Calculated properties

TiCo4Al3 in P4/mmm, no. 123; PET-OMat-S (machine-learned potential); E_form -0.59 eV atom⁻¹
Al2BN2As in P3m1; HSE (remark: doubtful: it includes the strain energy of another functional's geometry); E_form -0.69 eV atom⁻¹
Mg5Zn2Se3Te4 in R3m, no. 160; PET-OMat-S+D3(BJ) (machine-learned potential); E_form -0.84 eV atom⁻¹
Na4Al3Ge in Pmm2, no. 25; GGA-PBEsol; E_form 0.11 eV atom⁻¹
Bi2Te3O10 in C2/c, no. 15; GGA-PBEsol; E_form -1.12 eV atom⁻¹
BeMg2Se2Te in P3m1, no. 156; DFT-LDA (remark: doubtful: it includes the strain energy of another functional's geometry); E_form -0.93 eV atom⁻¹
Nb6GaCo in Pm-3, no. 200; r²SCAN; E_form -0.14 eV atom⁻¹
SbInPAs in R3m, no. 160; rev-vdW-DF2 (remark: doubtful: the cells may differ in a second way, such as a distortion that only some of them made, so their differences needn't come from the stated change); E_form 0.15 eV atom⁻¹